Calculated properties

When triclinic C10H6Te2 (P-1) (-2.4% biaxial strain in the (001) plane) is calculated with HSE06+D3, the lattice constant a is 5.672 Å, the lattice constant b is 7.945 Å, the lattice constant c is 10.49 Å, the density is 2.783 g/cm³, the mean distance to the nearest neighbour is 1.260 Å and the shortest distance from H to its first shell of neighbours is 1.080 Å. We ran DFT (r2SCAN) on WRu2Co (R-3m) and found that its volume is 13.9 Å³ per atom.